Calculations on In2GaAlP3Bi (Cm) with MACE-MPA-0 (machine-learned potential) yield a Voigt–Reuss–Hill shear modulus of 22.48 GPa, an aggregate Young's modulus Y (VRH) of 60.16 GPa, a Poisson's ratio (Voigt–Reuss–Hill average) of 0.338, a longitudinal sound speed in the polycrystalline material of 4.317 km s⁻¹, an aggregate shear-wave velocity V<sub>S</sub> of 2.136 km s⁻¹ and a θ<sub>D</sub> from the mean sound velocity of 239.5 K. Calculations on Hf<sub>2</sub>SnAs<sub>3</sub> (P-4m2) with r2SCAN meta-GGA yield a D(E) averaged from about 0.2 eV below to about 0.2 eV above E<sub>F</sub> of 0.290 states/eV per atom, a Drude ħω_p (rms average over x, y and z) of 4.173 eV, a Drude plasma frequency for light polarized in the basal plane of 4.831 eV, a free-carrier plasma energy in the c direction of 2.356 eV, an orientation-averaged ρλ product of 21.00 10⁻¹⁶ Ω m² and an in-plane ρλ product of 16.91 10⁻¹⁶ Ω m². With r2SCAN meta-GGA, we obtain for MgTi<sub>2</sub>Ir<sub>3</sub> (P4/mmm) a D(E) averaged from about 0.2 eV below to about 0.2 eV above E<sub>F</sub> of 0.521 states/eV per atom. With r2SCAN meta-GGA, we obtain for yttrium diboride (YB<sub>2</sub>) (I4/mmm) a calculated energy gap of 0.00 eV. In the lab, YB2 (phase not stated) shows a band gap of 0 eV (metallic, no gap). With r2SCAN meta-GGA, we obtain for Cs4ZnSb2 (R-3m) a κ<sub>l</sub>,avg (300 K) of 0.495 W/m·K, a lattice contribution to the thermal conductivity normal to the c axis at room temperature of 0.522 W/m·K, a κ<sub>L</sub> along the c axis at room temperature of 0.443 W/m·K and a mean κ<sub>lat</sub> of the monoisotopic crystal at room temperature of 0.495 W/m·K. With HSE06 hybrid DFT, we obtain for V<sub>2</sub>Al (I4/mmm) an E<sub>form</sub> of -0.27 eV per atom. Calculations on Al<sub>4</sub>AsBi<sub>3</sub> (Pmm2) with r2SCAN meta-GGA (remark: doubtful: the gap is so narrow that the bands may be inverted) yield an effective mass of electrons of 0.03 m₀. Calculations on AgCuAl4 (R-3m) with PET-MAD-S 1.6 (machine-learned potential) (remark: without LO-TO splitting) yield an ω<sub>max</sub>(Γ) of 280 cm⁻¹. With SCAN, we obtain for BiSbSTe2 (P2/m) (remark: doubtful: it includes the strain energy of another functional's geometry) an E<sub>form</sub> of -0.19 eV per atom. Calculations on Sn<sub>2</sub>SiC (Cm) with r2SCAN meta-GGA yield an average volume per atom of 21.5 Å³ per atom. With r2SCAN meta-GGA, we obtain for Nb2O5 (C2/m) (+1% uniaxial strain along [001]) a largest Nb–ligand distance in the first coordination shell of 2.137 Å. With DFT (PBEsol), we obtain for CuPN2 (I-42d) (remark: without LO-TO splitting) an ω<sub>max</sub>(Γ) of 980 cm⁻¹.